GeBi4S7 (Cm) by DFT-HSE06 => calculated smallest direct gap 1.336 eV